Ir₃PdSb₄ [P6₃/mmc, #194]
functional: r2SCAN
atomic volume: 20 Å³ per atom